Simulation summary

formula; symmetry; system; method; remark; result
monoclinic SnGe₃Si₆; Cm; V_Si× (site 4 of 6), 30-atom cell; PBEsol; doubtful: the moment doesn't fit the electron count, so bands are partly filled on this k-mesh; theoretical electronic gap between occupied and empty levels 0.000 eV
monoclinic RbK₃Cu₂As₂; Pm; V_As× (8-fold site), 32-atom cell; HSE06; -; "theoretical electronic gap between occupied and empty levels 0.313 eV; net magnetic moment of the simulation cell (spin only) 1 Bohr magnetons; maximum site-projected spin moment 0.049 Bohr magnetons"